alpha-quartz silica, Mg_Si–V_O, charge +1, spin 1/2, about C1 symmetry, nucleus: O with 2 Si at 1.60 to 1.63 Å, 2.51 Å from the atom with the most spin
functional: r2SCAN on HSE06 geometries
remark: HSE06, which gave the structure, may spread the hole too far
¹⁷O quadrupole coupling constant: -4.86 MHz
spin density integrated over the atom's Voronoi cell: 0.064 electrons

InGaZnO4 (space group P2/m), Li on Zn's site next to interstitial H, Ga and Zn ordered in rows, charge +1, spin 1/2, about C1 symmetry, nucleus: O with 2 Ga at 1.97 to 1.98 Å and 1 Li at 2.01 Å, with the most spin
functional: r2SCAN on HSE06 geometries
¹⁷O quadrupole coupling constant: -7.22 MHz
spin density integrated over the atom's Voronoi cell: 0.573 electrons

monoclinic hafnium oxide, point defect Cr_Hf, charge -2, spin 2, about C1 symmetry, nucleus: O with 2 Hf at 1.97 to 2.08 Å and 1 Cr at 1.98 Å, 1.98 Å from the atom with the most spin
functional: r2SCAN on HSE06 geometries
¹⁷O quadrupole coupling constant: 0.84 MHz
spin density integrated over the atom's Voronoi cell: 0.043 electrons

magnesium oxide, point defect C_O, charge 0, spin 1, about D3d symmetry, nucleus: O with 6 Mg at 2.10 to 2.14 Å, 2.97 Å from the atom with the most spin, mean of 6 alike
functional: r2SCAN on HSE06 geometries
¹⁷O quadrupole coupling constant: 0.33 MHz
spin density integrated over the atom's Voronoi cell: 0.040 electrons